DFT results

Sr2(SeO4)F2 (space group C2/c) was studied in r2SCAN, where its elastic modulus c11 equals 91.1 GPa, its elastic modulus c12 equals 61.6 GPa, its elastic modulus c13 equals 45.8 GPa, its elastic modulus c22 equals 107 GPa, its elastic modulus c23 equals 48.9 GPa and its elastic modulus c33 equals 114 GPa.